Computed values

Formula; Symmetry; Theory; Result
LiMgPdSn; F-43m, No. 216; PBEsol; "elastic modulus C44 69.79 GPa; VRH Poisson's ratio 0.286; isotropic aggregate V_P 4.655 km s⁻¹; shear sound speed (polycrystalline) 2.548 km s⁻¹; Debye temperature (elastic) 331.6 K"
NiAg2Al; F-43m; r2SCAN; "elastic modulus C44 44.66 GPa; VRH Poisson's ratio 0.450"